Calculated properties

Task: estimate the optB88-vdW//r2SCAN+rVV10 result for bis(ethylcyclopentadienyl)ruthenium adsorbed on a full inhibitor layer of C6H6 (bound by C6H6 → C6H6*; 2.5 per nm²) on Ru(0001) (clean surface) (simulation cell cross-section 1.57 nm²) (remark: not checked against measurements).
Answer: adsorption energy for molecular (undissociated) adsorption, negative if favorable -0.95 eV

Q: What does HSE06-D3(BJ)//r2SCAN+rVV10 give for bis(ethylbenzene)molybdenum adsorbed on a full inhibitor layer of acetylacetone (enol) (bound by Hacac + NH2* → C5H7O2* + NH3; 3.4 per nm²), less one molecule per cell, on a-Si3N4 slab terminated by NH2 (4.3 nm⁻²) and NH (4.3 nm⁻²) (simulation cell cross-section 1.16 nm²) (remark: not checked against measurements; crowded by its periodic images; one patch of a glass that a learned potential made; the slab has a lower form)?
A: The adsorption energy for molecular (undissociated) adsorption, negative if favorable is -0.89 eV.

Task: estimate the r2SCAN+rVV10 result for tricarbonyl(trimethylenemethane)ruthenium adsorbed on a full inhibitor layer of pyridine (bound by pyridine → C5H4N* + ½ H2; 4.7 per nm²) on bare Cu(111) (1.48 nm² cell) (remark: not checked against measurements).
Answer: adsorption energy for molecular (undissociated) adsorption, negative if favorable -0.50 eV

Task: estimate the r2SCAN+rVV10 result for bis(cyclopentadienyl)dimethylhafnium adsorbed on a full inhibitor layer of (dimethylamino)trimethylsilane (bound by SiMe3(NMe2) + H* → SiC3H9* + C2H7N; 2.8 per nm²) on amorphous SiO2 film surface with an areal OH density of 4.1/nm² (simulation cell cross-section 1.45 nm²) (remark: not checked against measurements; one patch of a glass that a learned potential made; the slab has a lower form).
Answer: adsorption energy for molecular (undissociated) adsorption, negative if favorable -0.58 eV

Task: estimate the optB88-vdW//r2SCAN+rVV10 result for tetrakis(dimethylamido)hafnium adsorbed on Mo(110) (clean surface) (simulation cell cross-section 1.12 nm²) (remark: not checked against measurements).
Answer: adsorption energy for molecular (undissociated) adsorption, negative if favorable -3.25 eV

Q: What does optB88-vdW//r2SCAN+rVV10 give for tetrakis(dimethylamido)hafnium adsorbed on a full inhibitor layer of acetylacetone (enol) (bound by Hacac → C5H7O2* + ½ H2; 3.4 per nm²), less one molecule per cell, on bare TiN(100) surface (simulation cell cross-section 1.78 nm²) (remark: not checked against measurements)?
A: The adsorption energy for molecular (undissociated) adsorption, negative if favorable is -0.91 eV.

Task: estimate the ωB97M-V//r2SCAN+rVV10 result for bis(acetylacetonato)dicarbonylruthenium adsorbed on amorphous Ta2O5 film surface with an areal OH density of 4.7/nm² (simulation cell cross-section 1.27 nm²) (remark: not checked against measurements; crowded by its periodic images; one patch of a glass that a learned potential made; the slab has a lower form).
Answer: adsorption energy for molecular (undissociated) adsorption, negative if favorable -1.80 eV

Task: estimate the HSE06-D3(BJ)//r2SCAN+rVV10 result for PCl3 adsorbed on bare Si0.5Ge0.5(100), with buckled dimers (p(2×2)) (1.22 nm² cell) (remark: not checked against measurements; one random arrangement of the alloy).
Answer: adsorption energy for molecular (undissociated) adsorption, negative if favorable -1.28 eV

Q: What does rev-vdW-DF2//r2SCAN+rVV10 give for bis(ethylcyclopentadienyl)ruthenium adsorbed on a full inhibitor layer of butanal (bound by butanal → C4H7O* + ½ H2; 4.0 per nm²), less one molecule per cell, on W(110) (clean surface) (simulation cell cross-section 1.48 nm²) (remark: not checked against measurements)?
A: The adsorption energy for molecular (undissociated) adsorption, negative if favorable is -0.82 eV.

Task: estimate the r2SCAN+rVV10 result for (1,3-cyclohexadiene)(p-cymene)ruthenium adsorbed on amorphous Al2O3 with 7.2 OH per nm² (1.11 nm² cell) (remark: not checked against measurements; includes a surface proton's move; one patch of a glass that a learned potential made; the slab has a lower form).
Answer: adsorption energy for molecular (undissociated) adsorption, negative if favorable -1.28 eV

Task: estimate the optB88-vdW//r2SCAN+rVV10 result for MoO2Cl2 adsorbed on a full inhibitor layer of aniline (bound by aniline → C6H6N* + H*; 4.5 per nm²), less one molecule per cell, on bare C54 TiSi2(001) surface (simulation cell cross-section 1.57 nm²) (remark: not checked against measurements; the slab has a lower form).
Answer: adsorption energy for molecular (undissociated) adsorption, negative if favorable -1.26 eV

Q: What does rev-vdW-DF2//r2SCAN+rVV10 give for MoCl5 adsorbed on a full inhibitor layer of butanethiol (bound by BuSH + OH* → C4H9S* + H2O; 2.7 per nm²) on amorphous TiO2 film surface with an areal OH density of 4.1/nm² (simulation cell cross-section 1.46 nm²) (remark: not checked against measurements; one patch of a glass that a learned potential made)?
A: The adsorption energy for molecular (undissociated) adsorption, negative if favorable is -1.45 eV.